DFT results

When a Ge DB backed by three Ge atoms near the Ge(110)/GeO2 interface (0.7 Å deep in Ge, measured from interface 2) is calculated with TASK (remark: one site in one model; shallow levels aren't counted), the stable charge with the Fermi level at the VBM of Ge is 0.00 e and the stable charge with the Fermi level at the CBM of Ge is -1 e.